Simulation summary

Compound	Space group	System	Functional	Remark	Result
Ba2ZnPuS5	Cmc21	-	r2SCAN+rVV10	-	E_VBM − E_VBM(opposite spin) 0.20 eV; spin splitting between the conduction band edges 1.34 eV
Na₂AgF₄	P2₁/c, no. 14	-	DFT-HSE06	-	calculated min. direct gap 3.13 eV
CaEu2(BO3)2	C2/m	-	r2SCAN shifted to the HSE06 gap	-	long-wavelength index of refraction 1.90; ε_inf 3.60; index of refraction at 589 nm 2.04; birefringence Δn at long wavelengths 0.125; optical anisotropy Δn (589 nm) 0.177; direct absorption edge (α = 1 μm⁻¹) 2.30 eV
MnSc₂HfS₆	R3, no. 146	-	r2SCAN + spin-orbit coupling	-	anisotropy constant K -0.068 MJ/m³; magnetic anisotropy ΔE -0.088 meV per magnetic atom
Ag₃SnTe₄	Pmn2₁, no. 31	-	r2SCAN+rVV10	-	mean net atomic charge of Ag from Bader analysis 0.13 e; mean net atomic charge of Sn from Bader analysis 0.78 e; mean net atomic charge of Te from Bader analysis -0.29 e
La4SiSb2	I-42d	-	DFT-r2SCAN	-	average on-site plus induced spin moment μs per La 0.28 μB
CuMgAs₂O₇	P2₁/c, no. 14	-	r2SCAN+U	-	net spin moment 0.00 Bohr magnetons per atom
Co₃Ni₂Ir₂	C2/m, no. 12	-	DFT-r2SCAN	-	number of electrons in occupied 3d states per Co atom 7.7; Co 3d-band center vs. EF (occupied states) -2.94 eV; number of electrons in occupied 3d states per Ni atom 8.8; Ni 3d-band center vs. EF (occupied states) -2.26 eV; number of electrons in occupied 5d states per Ir atom 8.1; Ir 5d-band center vs. EF (occupied states) -3.54 eV
Li₂CeUS₄	P2/m, no. 10	-	DFT-r2SCAN	-	cell volume per atom 22.1 Å³/atom
Ba₂IrAuN	P4/mmm, no. 123	193Ir Mössbauer spectrum	r2SCAN+rVV10	-	Ir isomer shift relative to Ir metal 1.80 mm/s
TiV₅Ga₂	P-4m2, no. 115	-	DFT-r2SCAN	-	Fermi-level DOS projected onto Ti 3d orbitals (per eV per Ti atom) 1.11; Fermi-level DOS projected onto V 3d orbitals (per eV per V atom) 1.00; Fermi-level DOS projected onto Ga 4s orbitals (per eV per Ga atom) 0.020; Fermi-level DOS projected onto Ga 4p orbitals (per eV per Ga atom) 0.27
Sr₂MgFeO₆	Fm-3m, no. 225	-	r2SCAN+U	-	DOS at the Fermi level 0.26 per eV per atom
SrLa₂P	R3m, no. 160	-	r2SCAN+rVV10	-	ΔHf -0.86 eV/atom
La(SeO₃)F	P-1, no. 2	-	DFT-r2SCAN	-	DOS effective mass md* of the conduction band 4.5 m_0; effective DOS Nc (T = 300 K) 2.4e+20 cm⁻³; E_CB2 − E_CB1 0.13 eV; mh* 3.0 m_0; density-of-states mass md* for holes 5.0 m_0; 300 K effective density of valence-band states NV 2.8e+20 cm⁻³
La₂AgAu	P2₁/m, no. 11	-	DFT-r2SCAN	-	calculated E_gap 0.00 eV
Cs₃Rb₂NaAs₂	P3m1, no. 156	-	DFT-HSE06	-	calculated E_gap 0.41 eV
C₁₃H₁₀CuN₂O₄	P2₁, no. 4	-	r2SCAN+rVV10	-	spontaneous magnetization 0.041 T
La₅AuSe₄	Immm, no. 71	-	r2SCAN+rVV10	-	ΔHf -1.97 eV/atom
scandium monosilicide	Cmcm, no. 63	-	DFT-r2SCAN	metallic, and in good metals electrons carry most of the heat	bulk/shear modulus ratio 1.40; longitudinal acoustic velocity 7.79 km/s; transverse elastic wave velocity vt 4.71 km/s; average speed of sound 5.21 km/s; θ_Debye 590 K; κ_min 1.4 W m⁻¹ K⁻¹
TaFe₂Ni	P4/mmm, no. 123	-	DFT-r2SCAN	-	ħω_p 4.15 eV; RMS Fermi velocity 4.18 ×10⁵ m/s; λ × ρ0 13.0 ×10⁻¹⁶ Ω m²; minimum unscreened plasma frequency 4.07 eV; highest plasma frequency ωp in any direction 4.30 eV; electrical resistivity times electron mean free path (ρ·λ) for transport along the best axis 11.3 ×10⁻¹⁶ Ω m²
TiV2Ir9	P4/mmm	-	DFT-r2SCAN	-	imaginary part of the interband dielectric function at 0.5 eV 44; imaginary part of the interband dielectric function at 0.75 eV 46; imaginary part of the interband dielectric function at 1 eV 44; imaginary part of the interband dielectric function at 1.25 eV 60; imaginary part of the interband dielectric function at 1.5 eV 53; imaginary part of the interband dielectric function at 2 eV 48
Pd₃Au₂Sn₂	C2/m, no. 12	-	DFT-r2SCAN	-	imaginary part of the interband dielectric function at 3 eV 10; imaginary part of the interband dielectric function at 5 eV 6.5
C₃₈H₃₀Ge₂O₂Pt	P-1, no. 2	-	r2SCAN+rVV10	-	mean net atomic charge of Pt from Bader analysis -0.03 e; mean net atomic charge of Ge from Bader analysis 1.29 e; mean net atomic charge of H from Bader analysis 0.05 e; mean net atomic charge of C from Bader analysis -0.04 e; mean net atomic charge of O from Bader analysis -1.16 e
Zr2PtN	Cmcm	-	DFT-r2SCAN	-	nitrogen electric field gradient (Vzz) 0.60 ×10²¹ V/m²; (Vxx − Vyy)/Vzz at the N site 0.30; modulus of the nitrogen nuclear quadrupole coupling e²Qq/h 0.297 MHz; highest zero-field quadrupole resonance frequency of the N nuclei 0.245 MHz
AlWO4	P21/c	-	r2SCAN+U shifted to the HSE06 gap	-	principal index of refraction at λ = 589 nm with vibration direction 16° from c 2.27; refractive index for 589 nm light polarised parallel to the b-axis 2.38; refractive index at 589 nm in a direction 39° from the a axis 2.60
La₂Rh₃AgSb₄	P-4m2, no. 115	-	DFT-r2SCAN	-	dNN(Rh–Sb) 2.59 Å; dNN(Ag–Sb) 2.73 Å; dNN(La–Sb) 3.47 Å
K3Ir2O6	R-3	-	DFT-r2SCAN	-	dNN(Ir–O) 1.99 Å; dNN(K–O) 2.63 Å
Ca₃Pd₂In₃Ge	P-62m, no. 189	-	DFT-r2SCAN	-	dNN(Pd–In) 2.84 Å; dNN(In–Ge) 2.89 Å; dNN(Ca–Ge) 3.09 Å
Y₂MgGa₂	P4/mbm, no. 127	-	DFT-r2SCAN	-	imaginary part of the interband dielectric function at 0.5 eV 76; imaginary part of the interband dielectric function at 0.75 eV 47; imaginary part of the interband dielectric function at 1 eV 28; imaginary part of the interband dielectric function at 1.25 eV 19; imaginary part of the interband dielectric function at 1.5 eV 10; imaginary part of the interband dielectric function at 2 eV 16
Sr₃Au₅	Cmcm, no. 63	-	DFT-r2SCAN	-	DOS at the Fermi level 0.33 per eV per atom
Rb2ScGaBr6	R-3	-	r2SCAN+rVV10	-	mean net atomic charge of Rb from Bader analysis 0.87 e; mean net atomic charge of Sc from Bader analysis 1.91 e; mean net atomic charge of Ga from Bader analysis 0.70 e; mean net atomic charge of Br from Bader analysis -0.73 e
HoY₄N₅	I4/mmm, no. 139	-	DFT-r2SCAN	-	valence-band hole effective mass within the ab plane 0.51 m_0; m*h,∥c 0.52 m_0